DFT results

When Ca(Ba) in rhombohedral BaTiO₃ (space group R3m, #160) is calculated with DFT (r2SCAN), the Bader charge of the Ca atom in charge state +2 is 1.65 e and the Bader charge of the Ca atom in charge state 0 is 1.65 e.
When Ca(Zr) in ordered Hf₀.₅Zr₀.₅O₂ (space group P2₁, #4) (an ordered alloy) is calculated with DFT (r2SCAN), the Bader charge of the Ca atom in charge state 0 is 1.56 e and the Bader charge of the Ca atom in charge state -2 is 1.58 e.